Calculated properties

Within ωB97M-V//r2SCAN+rVV10, the reaction Si* + F* + iPrOH(g) → Si(OiPr)* + HF(g) at a top Si atom (originally bonded to 3 O and 1 F) on α-cristobalite SiO2(101) with 4.9 F per nm² (1.63 nm² cell) (remark: not checked against measurements) is found to have a reaction energy of the ligand's uptake of 0.11 eV. Within r2SCAN+rVV10, the reaction Ti* + Hacnac(g) → Ti(acnac)* + H* (on O) (acnac = 4-iminopent-2-en-2-olate) at a top Ti atom (originally bonded to 5 O) on uncovered (110) surface of TiO2 in the rutile structure (1.15 nm² supercell) (remark: not checked against measurements; a state may be metastable; sensitive to the slab's thickness) is found to have a reaction energy of the ligand's uptake of -1.88 eV. Within ωB97M-V//r2SCAN+rVV10, the reaction Al(acac)2* + F* + Hacac(g) → Al(acac)3* + HF(g) at a top Al atom (originally bonded to 3 O and 3 F) on (0001) surface of fluorinated α-Al2O3, 15.3 F atoms/nm² (1.37 nm² supercell) (remark: not checked against measurements; a state may be metastable) is found to have a reaction energy of the ligand's uptake of 0.61 eV. Within RPBE//r2SCAN+rVV10, the reaction Ga* + F* + CH4(g) → Ga(CH3)* + HF(g) at the added Ga atom (originally bonded to 6 F) on GaF3(01-12) carrying one additional GaF3 formula unit (2.01 nm² supercell) (remark: not checked against measurements) is found to have a reaction energy of the ligand's uptake of 0.37 eV. Within r2SCAN+rVV10, the reaction In* + Htfac(g) → In(tfac)* + H* (on O) (tfac = trifluoroacetylacetonate) at a top In atom (originally bonded to 5 O) on bare bixbyite-type In2O3(111) (1.78 nm² supercell) (remark: not checked against measurements; a state may be metastable) is found to have a reaction energy of the ligand's uptake of -2.27 eV. Within rev-vdW-DF2//r2SCAN+rVV10, the reaction Hf(OCH3)3* + Cl* + CH3OH(g) → Hf(OCH3)4* + HCl(g) at a top Hf atom (originally bonded to 4 O and 3 Cl) on chlorinated monoclinic HfO2(-111), with 9.2 Cl per nm² (1.31 nm² cell) (remark: not checked against measurements; a state may be metastable; includes the strain of a crowded layer; may include a rearrangement of the surface) is found to have a reaction energy of the ligand's uptake of -0.03 eV. The reaction ZnCl2* + CH3CN(g) → ZnCl2(CH3CN)* at a top Zn atom (originally bonded to 3 O) on bare wurtzite ZnO(10-10) (1.34 nm² cell) was studied in ωB97M-V//r2SCAN+rVV10 (remark: not checked against measurements; a state may be metastable), where its reaction energy of the ligand's uptake equals -0.75 eV. The reaction HfH3* + F* + H2(g) → HfH4* + HF(g) at a top Hf atom (originally bonded to 6 F) on HfF4(100) (1.52 nm² cell) was studied in r2SCAN+rVV10 (remark: not checked against measurements), where its reaction energy of the ligand's uptake equals 2.13 eV. The reaction YH* + F* + SiH4(g) → YH2* + SiH3F(g) at a top Y atom (originally bonded to 8 F) on YF3(010) (1.66 nm² cell) was studied in rev-vdW-DF2//r2SCAN+rVV10 (remark: not checked against measurements), where its reaction energy of the ligand's uptake equals 1.12 eV. The reaction Zr* + F* + Hacac(g) → Zr(acac)* + HF(g) at a top Zr atom (originally bonded to 6 F) on β-ZrF4(100) (1.54 nm² cell) was studied in ωB97M-V//r2SCAN+rVV10 (remark: not checked against measurements), where its reaction energy of the ligand's uptake equals -1.19 eV. Within HSE06-D3(BJ)//r2SCAN+rVV10, the reaction Sn(py)* + pyridine(g) → Sn(py)2* (py = pyridine) at a top Sn atom (originally bonded to 6 F) on SnF4(001) (1.65 nm² cell) (remark: not checked against measurements; a state may be metastable) is found to have a reaction energy of the ligand's uptake of -0.66 eV. Within r2SCAN+rVV10, the reaction SnCl* + F* + SiCl4(g) → SnCl2* + SiFCl3(g) at a top Sn atom (originally bonded to 5 O and 1 F) on fluorinated rutile SnO2(110), with 9.3 F per nm² (1.29 nm² cell) (remark: not checked against measurements; a state may be metastable; sensitive to the slab's thickness) is found to have a reaction energy of the ligand's uptake of 1.97 eV. The reaction Al(acac)* + F* + Sn(acac)2(g) → Al(acac)2* + SnF(acac)(g) at a top Al atom (originally bonded to 4 F and 2 O) on non-crystalline AlOF (rebuilt surface structure, A_cell = 1.39 nm²) was studied in r2SCAN+rVV10 (remark: not checked against measurements; a state may be metastable; one site of one small amorphous model), where its reaction energy of the ligand's uptake equals 0.27 eV. The reaction Ag* + SMe2(g) → Ag(SMe2)* at a top Ag atom (originally bonded to 4 Cl) on AgCl(100) (1.81 nm² cell) was studied in RPBE//r2SCAN+rVV10 (remark: not checked against measurements; the whole slab distorted, so it may not be the real surface), where its reaction energy of the ligand's uptake equals -0.06 eV. The reaction Zr* + CH3OH(g) → Zr(OCH3)* + H* (on O) at a top Zr atom (originally bonded to 6 O) on bare m-ZrO2(-111) surface (1.33 nm² supercell) was studied in RPBE//r2SCAN+rVV10 (remark: not checked against measurements), where its reaction energy of the ligand's uptake equals -0.62 eV. The reaction Hf(acac)3* + F* + Hacac(g) → Hf(acac)4* + HF(g) at a top Hf atom (originally bonded to 6 F) on non-crystalline HfF4 (1.39 nm² supercell) was studied in HSE06-D3(BJ)//r2SCAN+rVV10 (remark: not checked against measurements; a state may be metastable; crowded by its periodic images; includes a rearrangement of the surface; one site of one small amorphous model), where its reaction energy of the ligand's uptake equals 0.66 eV. Within HSE06-D3(BJ)//r2SCAN+rVV10, the reaction GaBr* + F* + SiBr4(g) → GaBr2* + SiFBr3(g) at a top Ga atom (originally bonded to 3 F and 2 O) on fluorinated β-Ga2O3(010), θ(F) = 11.6 nm⁻² (1.37 nm² supercell) (remark: not checked against measurements; a state may be metastable; the surface is metastable, as it has a lower form) is found to have a reaction energy of the ligand's uptake of -0.62 eV. Within ωB97M-V//r2SCAN+rVV10, the reaction Al(acac)* + F* + Hacac(g) → Al(acac)2* + HF(g) at a top Al atom (originally bonded to 5 F) on non-crystalline AlF3 (1.39 nm² supercell) (remark: not checked against measurements; crowded by its periodic images; one site of one small amorphous model) is found to have a reaction energy of the ligand's uptake of -0.71 eV. The reaction HfCl* + F* + HCl(g) → HfCl2* + HF(g) at a top Hf atom (originally bonded to 6 F) on non-crystalline HfOF2 (1.39 nm² supercell) was studied in RPBE//r2SCAN+rVV10 (remark: not checked against measurements; one site of one small amorphous model), where its reaction energy of the ligand's uptake equals 0.69 eV. Within ωB97M-V//r2SCAN+rVV10, the reaction Zr(hfac)3* + F* + Hhfac(g) → Zr(hfac)4* + HF(g) at a top Zr atom (originally bonded to already come out onto the surface, 6.4 Å from its site, and has 6 F) on surface-fluorinated monoclinic ZrO2(-111) (F coverage: 18.0 atoms/nm²) (rebuilt surface structure, A_cell = 1.33 nm²) (remark: not checked against measurements; crowded by its periodic images; the surface has many rebuilt forms, and lower ones may exist; the surface is metastable, as it has a lower form) is found to have a reaction energy of the ligand's uptake of 0.60 eV. The reaction La(acac)* + F* + Sn(acac)2(g) → La(acac)2* + SnF(acac)(g) at a top La atom (originally bonded to 9 F) on (0001)-oriented LaF3 surface (1.33 nm² supercell) was studied in rev-vdW-DF2//r2SCAN+rVV10 (remark: not checked against measurements; a state may be metastable), where its reaction energy of the ligand's uptake equals -0.06 eV. Within RPBE//r2SCAN+rVV10, the reaction Fe* + CO(g) → Fe(CO)* at a top Fe atom (originally bonded to 5 Cl) on FeCl2(10-14) (1.50 nm² cell) (remark: not checked against measurements; another spin state is close in energy; its electronic state is in doubt) is found to have a reaction energy of the ligand's uptake of -0.23 eV. The reaction Sc(NH3)* + NH3(g) → Sc(NH3)2* at a top Sc atom (originally bonded to 5 F) on fivefold site of ScF3(100) (1.62 nm² supercell) was studied in ωB97M-V//r2SCAN+rVV10 (remark: not checked against measurements; a state may be metastable), where its reaction energy of the ligand's uptake equals -0.56 eV. Within ωB97M-V//r2SCAN+rVV10, the reaction Ca* + F* + Al(CH3)3(g) → Ca(CH3)* + AlF(CH3)2(g) at a top Ca atom (originally bonded to 7 F) on (111)-oriented CaF2 surface (1.52 nm² supercell) (remark: not checked against measurements) is found to have a reaction energy of the ligand's uptake of 1.03 eV.